Calculated properties

initially bare Ir(100), after adsorbing 6.8 H per nm², removal of one surface atom as Ir(g), 1.18 nm² cell by RPBE//r²SCAN+rVV10 (remark: not checked against measurements; an upper bound) → energy of removal at the most favourable site found, using surface ligands where any are needed 7.03 eV
MoCl3(NH2) → MoCl2(NH2) + Cl (gas phase) by CCSD(T)//ωB97X-D3(BJ) (remark: not checked against measurements) → ΔE_diss(0 K) 3.31 eV
gas-phase dissociation ZrEtCl → ZrEt + Cl by CCSD(T)//ωB97X-D3(BJ) (remark: not checked against measurements; a ground state's spin is unsure) → ΔE_diss(0 K) 5.17 eV
SiF2N(CH3)2 adsorbed on Ni-terminated δ-Ni2Si(100) (axes b < a < c) by optB88-vdW//rev-vdW-DF2 (remark: the same calculation in rev-vdW-DF2 missed its lab check) → ΔE_form against gas-phase CH4, NH3, SiH4, HF and H2 -3.13 eV
B2 ruthenium aluminide, Sn(Al) center by r²SCAN (remark: not checked against measurements) → elastic dipole P, with Pij = P δij (positive for expansion of the host) 9.0 eV
SiClF2 adsorbed at the Si-terminated (011) face of MnP-structured RhSi, with axes b < a < c by rev-vdW-DF2 (remark: this method missed its lab check; some starts fell apart, so it may be short-lived) → energy of formation from HF(g), SiH4(g), HCl(g) and H2(g) -4.48 eV
perovskite-type SrTiO3 in which barium replaces 3 of the strontium atoms in 4 formula units, lowest arrangement found, (001) film at +2% biaxial strain, space group Pmm2, pseudocubic axes a ≤ b by PBEsol on r²SCAN+rVV10 geometries (remark: this method missed its lab check; for one orientation of the dopants) → high-frequency dielectric constant along a 5.56, relative permittivity at optical frequencies for E ∥ b 5.56, optical permittivity ε∞ along c 6.13
SiHCl* dissociation to SiCl* + H* on the NiSi(111) surface exposing both Ni and Si by rev-vdW-DF2 (remark: not checked against measurements) → reaction energy with each species adsorbed separately -0.83 eV
interstitial Mo inside the layer of free-standing Janus 2H-MoSSe monolayer by dielectric-dependent range-separated hybrid r²SCAN (remark: the same atoms are lower as another defect; such values missed their lab check) → (0/-1) charge transition level above the VBM 2.24 eV, (0/-1) charge transition level below the CBM 0.35 eV, (0/-1) charge transition level relative to the vacuum level -4.09 eV, (-1/-2) charge transition level above the VBM 2.68 eV, (-1/-2) charge transition level below the CBM -0.09 eV, (-1/-2) charge transition level relative to the vacuum level -3.65 eV
Hf adatom on free-standing monolayer 2H-MoSe2 by r²SCAN+rVV10 with spin–orbit coupling (remark: the same atoms are lower as another defect; such values missed their lab check) → (+1/0) charge transition level above the VBM 0.73 eV, (+1/0) charge transition level below the CBM 0.73 eV, (+1/0) charge transition level relative to the vacuum level -4.75 eV, (0/-1) charge transition level above the VBM 1.51 eV, (0/-1) charge transition level below the CBM -0.04 eV, (0/-1) charge transition level relative to the vacuum level -3.97 eV
InGaZnO4 with an amorphous structure, Ga atom (bonded to 4 O; 3.38 Å from the defect) at an O vacancy holding one H (charge -1; as H on metal; the missing O was bonded to 1 In, 2 Ga and 1 Zn; nearest metals Ga at 2.0 Å, Zn at 2.0 Å, Ga at 2.2 Å, In at 2.4 Å and Zn at 3.3 Å) by r²SCAN (remark: such values missed their lab check; a learned potential made the glass; it may ionize in a larger cell; metals trap two of the electrons, and in HSE06 such forms are almost never as stable as charge +1) → ⁷¹Ga C_Q -16.7 MHz, η (EFG) 0.48
the gas-phase dissociative ionization e⁻ + InMe(iBu) → InMe⁺ + iBu + 2 e⁻ by r²SCAN-D4//ωB97X-D3(BJ) (remark: not checked against measurements) → thermochemical reaction threshold ΔE(0 K) 8.18 eV
wurtzite GaN alloyed with B at 16.7% of the cation sites, (0001) film, 0% biaxial strain, Ga40B8N48 SQS cell, homogeneous polarization switching via the h-BN-like structure by r²SCAN+rVV10 → saddle-point volume per cation site 21.75 Å3, axial ratio c/a of the saddle-point configuration 1.735, calculated band gap Eg (at the transition state) 2.3 eV
one Hf atom on free-standing monolayer h-BN with a divacancy by r²SCAN+rVV10 (remark: this method missed its lab check) → binding strength at the deepest site, measured from the isolated atom (positive if bound) 9.70 eV, energy of the transition state for crossing the sheet, with the free atom as zero -8.60 eV, formation energy at the most stable site, referenced to bulk Hf -3.02 eV, energy at the through-sheet saddle point with respect to bulk hafnium -1.92 eV, energy at the most stable site relative to an adatom on the pristine sheet -8.84 eV, ETS for penetration vs. adatom on the pristine sheet -7.74 eV
gaseous TeH(SiMe3)⁻, doublet, anion of: hydrido(trimethylsilyl)tellurium by ωB97X-D3(BJ) (remark: the ion is at best metastable) → center-to-ligand Te-H separation 2.317 Å, tellurium–silicon distance 2.422 Å, ∠H–Te–Si 75 deg
Ru_3 on θ-TaN(0001) terminated by 1 ML NH at the next N sites, putative global minimum, unreacted with the surface by RPBE (remark: the same calculation in r2SCAN+rVV10 missed its lab check; rests on an intact structure that is metastable against reacting with the surface; an idealized termination) → island binding energy per atom with respect to well-separated adatoms (> 0 if bound) 0.94 eV, energy required to detach a single atom from the cluster onto the bare surface as an isolated adatom 1.66 eV, energy per atom relative to the bulk metal 3.22 eV, cohesive energy per atom of the adsorbed cluster, including its bonding to the surface, vs. free atoms (positive = bound) 2.75 eV